With ωB97X-D3(BJ), we obtain for gaseous LuCl3 (name: lutetium trichloride) a Hirshfeld charge of the lutetium atom of 0.84 e and a Hirshfeld net atomic charge on each chlorine of -0.28 e.